amorphous HfO2 between Ti3AlC(001) electrodes, Al atom (bonded to 1 O at 1.85 Å and 6 Ti at 2.73 to 2.85 Å; bonded to the added O; 0.3 Å into the electrode from the electrode's outer plane) at interstitial O (1.2 Å outside the electrode's outer plane) in a stack / PBEsol ΔSCF on r²SCAN geometries (remark: atoms' shifts narrowly missed their lab check; one small model of the interface; includes a wider rearrangement of the stack; the stack's own moments are left out) / Al 2p CEBE (zero at E_F, scale calibrated to one measured line): 72.52 eV
amorphous Al2O3 between TaN(001) electrodes with 4.8 more O per nm², Al atom (bonded to 5 O at 1.75 to 1.99 Å; bonded to the added O; 3.8 Å into the amorphous Al2O3 from the electrode's outer plane) at interstitial O (2.0 Å into the amorphous Al2O3 from the electrode's outer plane) in a stack / PBEsol ΔSCF on r²SCAN geometries (remark: atoms' shifts narrowly missed their lab check; one small model of the interface; the stack has a lower, rebuilt form; includes a wider rearrangement of the stack; atoms move off their sites; the oxide's binding energies are probably too high) / Al 2p CEBE (zero at E_F, scale calibrated to one measured line): 74.67 eV